{"formula": "cubic VRuAuZn", "sg": "F-43m", "xc": "PBEsol", "lowest zone-center optical phonon frequency (negative if imaginary) [cm⁻¹]": 117.8}
{"formula": "tetragonal KAgH2F4", "sg": "I422", "xc": "DD-r²SCANH+SOC", "calculated minimum direct band gap [eV]": 8.391}
{"formula": "orthorhombic Ag8CuNi", "sg": "Cmmm", "case": "+3% biaxial strain parallel to (001)", "xc": "HISS", "remark": "doubtful", "density of electronic states g(E) within roughly 0.2 eV on either side of the Fermi level [states/eV per atom]": 0.214, "elastic strain energy [meV/atom]": 7.397}
{"formula": "cubic Rh7Al", "sg": "Fm-3m", "xc": "GFN1-xTB (tight binding)", "lowest zone-center optical phonon frequency (negative if imaginary) [cm⁻¹]": 108.6}
{"formula": "cubic perovskite RbCaH3", "xc": "optB88-vdW", "calculated band gap [eV]": 3.31}
{"formula": "Si3Ge3N8", "sg": "Cc", "xc": "PBEsol", "calculated band gap [eV]": 3.43}
{"formula": "tetragonal SrCaTe2", "sg": "P4/mmm", "xc": "DD-RSH-CAM", "calculated minimum direct band gap [eV]": 2.716}
{"formula": "Ti5AlC2", "sg": "P-6m2", "xc": "PBEsol", "electron-phonon resistivity at 300 K [μΩ cm]": 30.7}
{"formula": "rhombohedral BaZnS2O8", "sg": "R-3", "xc": "r2SCAN", "calculated band gap [eV]": 6.12}
{"formula": "tetragonal Ta2RhCo", "sg": "P4/mmm", "xc": "SOGGA11", "density of electronic states g(E) within roughly 0.2 eV on either side of the Fermi level [states/eV per atom]": 0.943, "ħω_p (directional average) [eV]": 5.980, "Drude ħω_p (ab-plane component) [eV]": 6.259, "c-axis Drude plasma frequency [eV]": 5.377, "bulk resistivity × MFP, directional mean [10⁻¹⁶ Ω m²]": 7.190, "ab-plane ρ × λ [10⁻¹⁶ Ω m²]": 6.699}
{"formula": "ZrGeS3Se", "sg": "Cmc21", "xc": "r²SCAN+rVV10", "formation enthalpy [eV per atom]": -1.06}
{"formula": "Y4ScInN6", "sg": "Pm", "xc": "HSE06", "highest Gamma-point phonon wavenumber of the calculated cell [cm⁻¹]": 622.1, "mixing energy relative to Sc5InN6 and Y5InN6 in the P2/m structure [meV/atom]": 31.50}
{"formula": "trigonal WMoSi2C4", "sg": "P3m1", "xc": "HSE06", "mean atomic volume [A^3/atom]": 11.4}
{"formula": "BaMgHg2Al2", "sg": "P-3m1", "xc": "r2SCAN", "formation enthalpy [eV per atom]": -0.30}
{"formula": "CsCl-type RuSi", "sg": "Pm-3m", "case": "-3.6% uniaxial strain along [111]", "xc": "r2SCAN", "density of electronic states g(E) within roughly 0.2 eV on either side of the Fermi level [states/eV per atom]": 0.085, "elastic strain energy [meV/atom]": 13.53, "uniaxial stress (tension positive) [GPa]": -10.44}
{"formula": "hexagonal NbTiSi", "sg": "P-62m", "xc": "r2SCAN", "density of electronic states g(E) within roughly 0.2 eV on either side of the Fermi level [states/eV per atom]": 0.751}
{"formula": "rhombohedral KSr2O6I", "sg": "R-3", "xc": "PBEsol", "lowest zone-center optical phonon frequency (negative if imaginary) [cm⁻¹]": 100.1, "⟨ε_∞⟩": 3.324, "isotropically averaged refractive index n(λ → ∞)": 1.823, "refractive index difference n_e − n_o": 0.015}
{"formula": "orthorhombic Ga4AlN3As2", "sg": "Imm2", "xc": "PBEsol", "mean atomic volume [A^3/atom]": 14.7}
{"formula": "tetragonal Zr4W", "sg": "I4/m", "xc": "r²SCAN+rVV10", "density of electronic states g(E) within roughly 0.2 eV on either side of the Fermi level [states/eV per atom]": 1.160}
{"formula": "MgHgGe2As4", "sg": "I-4", "case": "+2.4% uniaxial strain along [001]", "xc": "r²SCANh", "calculated minimum direct band gap [eV]": 0.811, "elastic strain energy [meV/atom]": 2.258, "uniaxial stress (tension positive) [GPa]": 1.252}
{"formula": "hexagonal LaCuTe", "sg": "P-6m2", "case": "at the lattice parameters of LaPdTe", "xc": "PBEsol", "remark": "without LO-TO splitting", "highest-frequency Γ mode without LO–TO splitting [cm⁻¹]": 166}
{"formula": "rutile WO2", "xc": "PBEsol", "density of electronic states g(E) within roughly 0.4 eV on either side of the Fermi level [states/eV per atom]": 0.268}
{"formula": "Be2Zr", "sg": "P6/mmm", "xc": "RPA@r²SCAN", "formation enthalpy [eV per atom]": -0.20}
{"formula": "orthorhombic OsOCl2", "sg": "Immm", "xc": "HISS+SOC", "calculated band gap [eV]": 0.00}